Q: What does DD-PBE0 on r2SCAN geometries give for an extra Al atom in amorphous CaMgSi2O6 (Fermi level at mid-gap) (remark: not checked against measurements; a learned potential made the glass)?
A: The most stable charge state is 3 e.

Task: estimate the hybrid DFT (HSE06) result for N on O's site next to a vacancy of Zn in wurtzite ZnO (P63mc) (charge -2, spin 1/2, about Cs symmetry, nucleus: O with 4 Zn at 1.95 to 1.99 Å, 3.26 Å from the atom with the most spin, mean of 2 alike).
Answer: principal ¹⁷O hyperfine value (smallest in size) 2.11 MHz, principal ¹⁷O hyperfine value (middle in size) 2.53 MHz, principal ¹⁷O hyperfine value (largest in size) 2.62 MHz and core-polarization part of the isotropic ¹⁷O hyperfine coupling -0.13 MHz

Task: estimate the DFT (PBEsol) result for HfO2:Gd,Ti (Pbcn, cation fractions 6.25% Gd and 3.12% Ti, compensating V_O on 1.56% of O sites) (fully relaxed, single Hf29Gd2TiO63 SQS) (remark: not checked against measurements; 4f levels left out).
Answer: calculated band gap (counting any defect levels) 3.24 eV

Q: What does PBE0-D3(BJ) give for the gas-phase reaction SiH2(AsH3) → SiH2 + AsH3 (remark: not checked against measurements; a species has a lower, rearranged form)?
A: The bond dissociation enthalpy at 298 K is 99.7 kJ/mol and the reaction entropy at 298 K and 1 bar is 132 J/(mol K).

Q: What does r2SCAN on r2SCAN+rVV10 geometries give for the reaction In-O + H2O → In-OH + H-O of one molecule with one In-O bond in amorphous In2O3 (at one 2.23 Å bond picked as typical, with the attacked In bonded to 6 O, and the leaving O to 4 In at angles of 101°, 103° and 114° to the bond) (remark: barely checked against measurements; a learned potential made the glass; other bonds change too; probably about 0.2 eV too low, to judge by coupled cluster on molecules; the search is unsure in glasses with a metal; includes a lasting rearrangement of the glass)?
A: The transition-state energy (relative to the free gas and the empty glass) is 1.49 eV.

Q: What does r2SCAN+rVV10 give for wurtzite GaN alloyed with Zn and Hf at 4.17% and 4.17% of the cation sites, respectively (fully relaxed, single Ga44Zn2Hf2N48 SQS)?
A: The volume per cation site is 22.95 Å³, the c/a ratio is 1.623 and the mean internal parameter u is 0.3775.

Q: What does HSE06 ΔSCF on r2SCAN geometries give for an In atom (neighbours O at 2.07, 2.09, 2.11, 2.18 and 2.21 Å; nearest metal In at 3.17 Å; 2.94 Å from the defect) at interstitial H (charge +1; as a hydroxyl; nearest metals Zn at 2.2 Å, Ga at 2.5 Å, In at 2.6 Å, In at 2.9 Å and In at 2.9 Å) in a-In–Ga–Zn–O with cation ratio In:Ga:Zn = 3:1:2 (remark: not checked against measurements; a learned potential made the glass; without the cell's charged background, about 0.2 eV higher per unit of positive charge)?
A: The core-level In 3d binding-energy shift (relative to its element's mean in the defect-free film) is 0.05 eV.

Task: estimate the DLPNO-CCSD(T)/CBS//B3LYP-D4 plus ωB97M-V/SMD solvation result for the H3PO4-aided aqueous reaction of water with the SiO2 model cluster Si(OH)3-OSiH3 that breaks the Si–O bond (3 additional explicit H₂O, etchant at 1 mol L⁻¹, alternative pathway (associative) rather than the lowest found) (remark: this method missed its lab check).
Answer: Gibbs energy barrier at 25 °C (largest rise from the reactants or any minimum reached first) 95.5 kJ/mol

Q: What does CCSD(T)//PBE0-D3(BJ) give for the gas-phase reaction SiEtCl3 → SiHCl3 + C2H4 (remark: not checked against measurements)?
A: The reaction enthalpy at 298 K is 142.8 kJ/mol.

Task: estimate the r2SCAN + Landauer transport result for an asymmetric grain boundary in Os2Al3-type Ru2Al3 with boundary planes (1 0 1) and (-5 -1 -2) and a misorientation angle of 70° (remark: this method missed its lab check on pure metals' clean boundaries; a form of nearly equal energy has another resistance).
Answer: specific resistance 2.92 fΩ m², mean electron reflection probability (incident from the (1 0 1) grain) 58.2 %, mean electron reflection probability (incident from the (-5 -1 -2) grain) 59.3 % and Landauer conductance per area 0.2011 ×10¹⁵ S/m²

Task: estimate the rev-vdW-DF2 result for CHCHCHC on Al-terminated RuAl(100) (remark: this method missed its lab check).
Answer: formation energy (against CH4(g) and H2(g)) 5.48 eV

Q: What does r2SCAN+rVV10 give for Sc-doped wurtzite GaN with Sc on 8.33% of cation sites ((0001) thin film under -2% biaxial strain, one quasirandom Ga44Sc4N48 supercell) (remark: this method missed its lab check)?
A: The optical permittivity perpendicular to c is 5.37 and the optical permittivity along c is 5.67.